W₂Mo₃S₂Se₈, bismuth-on-molybdenum substitution (site 3 of 3) in a sheet, 1 out of 6
functional: hybrid DFT (HSE06)
remark: doubtful: a missing or small moment may come from starting with too little spin, or none
WF: 5.02 eV

trigonal Cr₂PdTe₆ (P3̄1m)
functional: r2SCAN+rVV10
a: 6.777 Å
lattice parameter c: 5.842 Å
crystal density: 6.974 g/cc
mean nearest-neighbour distance: 2.696 Å
average interlayer distance d: 5.842 Å

rhombohedral LiF₂H (R3̄m)
functional: PBEsol+D3(BJ)
mean atomic volume: 8.3 Å3/atom

cubic TbNi₄Au (F4̄3m)
functional: hybrid DFT (HSE06)
average DOS within approximately ±0.4 eV of the Fermi level: 0.429 states/eV per atom
DOS spin polarization near E_F: -41.70 %
largest on-site spin moment: 6.305 Bohr magnetons

CsCl-type thorium monoselenide
functional: HSEsol
calculated energy gap: 0.00 eV
experimental value: ThSe (Fm-3m): band gap 0 eV (a metal, no gap)

Cu2ZnSiS2Te2 (Fmm2), Se substituting for S, 1 in 8
functional: MN12-SX
calculated largest eigenvalue gap in the neighborhood of the Fermi level: 1.040 eV
calculated energy of the lowest unoccupied state relative to the highest occupied state: 1.040 eV

orthorhombic CsBi₂F₇ (Cmmm), (100) face, thickness t = 3.6 Å
functional: hybrid DFT (HSE06)
calculated min. direct gap: 5.224 eV

CsKO8Br2 (R-3m)
functional: SevenNet-l3i5 (machine-learned potential)
G_VRH: 3.39 GPa
polycrystalline Young's modulus (Hill): 9.33 GPa
second-order elastic constant C11: 19.65 GPa
second-order elastic constant C12: 9.52 GPa
second-order elastic constant C13: 9.85 GPa
second-order elastic constant C33: 15.68 GPa

MnCo2Ni12 (C2/m)
functional: vdW-DF2
average DOS within approximately ±0.4 eV of the Fermi level: 1.545 states/eV per atom
DOS spin polarization near E_F: -50.88 %
largest on-site spin moment: 3.059 Bohr magnetons
E_mix (ref. CoNi₄ and MnNi₄, both R3̄m): -10.85 meV/atom

CaAgGa4 (C2/m)
functional: DFT (r2SCAN)
average DOS within approximately ±0.4 eV of the Fermi level: 0.324 states/eV per atom

tetragonal FeRhAl₂ (P4/mmm)
functional: DFT-PBEsol
mean atomic volume: 12.3 Å3/atom

tetragonal La₂Fe₂GeSi (P4mm), neutral antisite germanium on the silicon sublattice, 24 atoms per supercell
functional: DFT (r2SCAN)
average outward relaxation of the first-neighbor shell around the defect: 0.021 Å
maximum atomic displacement in the host lattice: 0.033 Å